[WC] V2Pt6B [Fm-3m]: net magnetic moment μ = 0.55 μ_B/atom
[HSE] rhombohedral TiNb₂CrN₄ [R3m]: net magnetic moment μ = 0.34 μ_B/atom
[r²SCAN] cubic FeIr₃ [Pm-3m], +2.25% isotropic strain within the (111) plane: net magnetic moment μ = 0.00 μ_B/atom
[N12] orthorhombic Cd₂CoHgTe₄ [Pmm2]: net magnetic moment μ = 0.00 μ_B/atom